Calculated properties

When ordered Ga₀.₅Al₀.₅Sb (I4̄2d, #122) is calculated with HSE06+D3, the formation energy per atom is -0.2 eV atom⁻¹. When K₃AuGe₄ (Pmmn, #59) is calculated with r2SCAN+rVV10, the formation energy per atom is -0.3 eV atom⁻¹. We ran r2SCAN+rVV10 on Mg₄RhAg₃ (P4/mmm, #123) and found that its formation energy per atom is -0.3 eV atom⁻¹. When BaTb₂PdO₅ (P4/mbm, #127) is calculated with DFT (r2SCAN), the formation energy per atom is -3.0 eV atom⁻¹. We ran r2SCANh on Mg₁₆TiSn₁₅O₄₈ (R3, #146) and found that its formation energy per atom is -2.4 eV atom⁻¹. When ordered ZnSe₀.₇₅S₀.₂₅ (Pmm2, #25) is calculated with r2SCAN+rVV10, the formation energy per atom is -0.9 eV atom⁻¹. We ran r2SCAN+U on Ti3O5 (Cmcm) and found that its formation energy per atom is -3.2 eV atom⁻¹. As measured, Ti3O5 (C2/m) has a formation enthalpy of -2461 kJ/mol, or -3.188 eV/atom. We ran DFT (r2SCAN) on Y₄In₂O (P2₁/m, #11) and found that its formation energy per atom is -1.3 eV atom⁻¹.